First-principles data

Y₂Sc₂In₃N₇ (C2/m), point defect V_Y×, 42-atom host supercell | PBEsol (remark: doubtful: the moment doesn't fit the electron count, so bands are partly filled on this k-mesh) | total magnetization of the cell: 1.747 μ_B | largest atomic spin magnetic moment: 0.245 μ_B
orthorhombic LaScO₃, point defect P_O (5-fold site), P doping level: 4.17% | vdW-DF-cx | total magnetization of the cell: 1 μ_B | largest atomic spin magnetic moment: 0.494 μ_B
SrCaSb (I4/mmm), point defect Sn_Sb, site fraction 1/10 | vdW-DF-cx | total magnetization of the cell: 1 μ_B | largest atomic spin magnetic moment: 0.026 μ_B
L10 CoPt (P4/mmm), point defect Si_Co, site fraction 1/16 | HSE06 (remark: doubtful) | total magnetization of the cell: 37.08 μ_B
KOsF₆ (R3̄), point defect V_F×, 24-atom host supercell | r2SCAN | total magnetization of the cell: 8.001 μ_B | largest atomic spin magnetic moment: 2.281 μ_B
Ti₄Pt₃NiGe₄ (Amm2), point defect V_Ge× (next to 1 Ni, 3 Pt and 6 Ti), 24-atom host supercell | AM05 | total magnetization of the cell: 0.008 μ_B | largest atomic spin magnetic moment: 0.002 μ_B
ordered Cs₁.₅Rb₀.₅S (P4̄m2), point defect V_Cs× (site 3 of 3), 24-atom host supercell | PBEsol | total magnetization of the cell: 0.989 μ_B | largest atomic spin magnetic moment: 0.128 μ_B
thortveitite-type In₂Si₂O₇, point defect Nb_Si, Nb doping level: 25% | r2SCAN+D3(BJ)-ATM (remark: doubtful: the moment doesn't fit the electron count, so bands are partly filled on this k-mesh) | total magnetization of the cell: 0.866 μ_B | largest atomic spin magnetic moment: 0.382 μ_B